Calculations on AlI3* on Al/Ni-terminated NiAl(110) precovered with 8.5 CO/nm² (surface cell area 0.94 nm²) with RPBE//rev-vdW-DF2 (remark: the same calculation in rev-vdW-DF2 missed its lab check on clean surfaces; it may split as it lands; it binds differently on the clean surface) yield an adsorption energy relative to that on the clean surface (positive = destabilized) of 1.24 eV.